Simulation summary

According to HSE06 on r²SCAN geometries, a Zn atom (bonded to 4 O; 3.46 Å from the defect) at interstitial H (charge -1; as H on metal; nearest metals Ga at 1.6 Å, Zn at 2.1 Å, Zn at 2.8 Å, Ga at 2.9 Å and Zn at 3.5 Å) in amorphous GaZnO_x (Ga/Zn = 2/1) (remark: such values missed their lab check; a learned potential made the glass; usually not the lowest form at this charge; includes a lasting rearrangement of the glass) has a ⁶⁷Zn quadrupolar coupling constant C_Q of -25.3 MHz. At the harmonic transition-state theory on rev-vdW-DF2 level, MoO2Br2* → MoO2Br* + Br* on Mo(110) precovered with 23.2 B/nm² (1.12 nm² cell) (remark: this method missed its lab check on clean surfaces' barriers; a ligand has nearly left the adsorbed molecule; the saddle has no imaginary mode on a rigid slab; may be too fast, as any rise to the separated fragments isn't counted) shows a log10 k_fwd (s⁻¹) at 200 °C of 11.9, a log10 k_fwd (s⁻¹) at 300 °C of 12.0 and a log10 k_fwd (s⁻¹) at 400 °C of 12.0. According to rev-vdW-DF2, the reaction MoN(PF3)2* → MoN(PF3)* + PF3* on Mo/N-terminated β-Mo2N(001) (remark: this method missed its lab check; the barrier may be too low, as DFT didn't follow the whole path; an earlier saddle may be higher) has an activation energy from the adsorbed reactant of 0.84 eV. At the r²SCAN + harmonic transition-state theory level, P migration by the interstitial mechanism in AuAl2 (Fm-3m) (at rest P takes a site of Au and pushes that atom out) (remark: not checked against measurements; the lowest interstitial has a host atom off its site, which may take a high barrier to reach; in the undisturbed crystal it would dissolve less, bind to vacancies more strongly and perhaps move faster; most of the impurity would be trapped at vacancies, so a measured diffusivity would be lower; reaching this path from the most stable site may cost more) shows a base-10 logarithm of the diffusivity D (m²/s) at 100 °C of -21.5, a base-10 logarithm of the diffusivity D (m²/s) at 400 °C of -14.8, a base-10 logarithm of the diffusivity D (m²/s) at 800 °C of -11.7, an Arrhenius activation energy E_a of diffusion at 400 °C of 1.11 eV and a log₁₀[D₀/(m² s⁻¹)] at 400 °C of -6.5. At the PBEsol ΔSCF on r²SCAN+rVV10 geometries level, a surface O atom (bonded to H and 2 Al, and to Hf of the adsorbate; donating an H bond to O; 1.3 Å below the adsorbate-free surface's top heavy atom) beside intact adsorbed Hf(OiPr)4 on amorphous Al2O3 bearing 7.2 OH groups per square nanometer (coverage 0.45 per nm²) (remark: its lab check passed, but had no case like this; one small patch, and a learned potential made the glass; the surface is metastable, as it has a lower form) shows an O 1s BE (vs. E_vac of the adsorbate-free surface, one-point calibration to experiment) of 537.10 eV and an E_B(O 1s) − E_B(substrate O 1s) of 1.05 eV. According to HSE, a nitrogen–silver defect pair (N_{O}–Ag_{Zn}) in wurtzite zinc monoxide (P63mc) (charge +1, spin 1/2, about Cs symmetry, nucleus: N with 1 O at 1.27 Å, 1 Zn at 1.99 Å and 1 Ag at 2.12 Å, part of the defect and with the most spin) (remark: this charge is never the stable one; the ground state is unsure) has a p-orbital spin population in the atom's PAW sphere of 0.676 electrons. According to RPBE ΔSCF on r²SCAN+rVV10 geometries, a C atom (in C4CrO4; bonded to O and Cr, and to 2 Rh of the surface) of reacted Cr(CO)6 (split into C4CrO4 (on Rh) and 2 × CO (on Rh)) on bare Rh(111) (coverage 1.01 per nm²) (remark: not checked against measurements; other products may be lower) has a C 1s CLS with the bare substrate's work function added, vs. gaseous Cr(CO)6 (C site bonded to O and Cr) of -3.15 eV. At the RPBE on rescaled rev-vdW-DF2 geometries level, the Zn_Si defect 0.7 Å beneath the Si/Ti-terminated (210) surface of TiSi (axes b < c < a) (remark: the same calculation in rev-vdW-DF2 missed its lab check on pure metals; run without spin, though it may be magnetic) shows a substitution energy E_sub (Zn on the Si site, elemental solid reference states) of 1.43 eV and a segregation energy relative to the equivalent site 5.0 Å below the surface (negative if this site is favored) of 0.24 eV.